First-principles data

Calculations on an O atom (bonded to H and C, and to Al of the surface) of intact adsorbed iPrOH on non-crystalline Al₂O₃ carrying 7.2 fluorine atoms per nm² of surface (coverage 0.90 per nm²) with r2SCAN ΔSCF on r2SCAN+rVV10 geometries (remark: its lab check passed, but had no case like this; one small patch, and a learned potential made the glass; the surface is metastable, as it has a lower form) yield an O 1s BE (vs. E_vac of the adsorbate-free surface, one-point calibration to experiment) of 540.77 eV, a XPS chemical shift of O 1s from the substrate component of 3.05 eV, an O 1s core-level shift excluding final-state screening, relative to the same line of the substrate of 2.11 eV and a screening component of the substrate-referenced oxygen 1s binding-energy shift of 0.94 eV.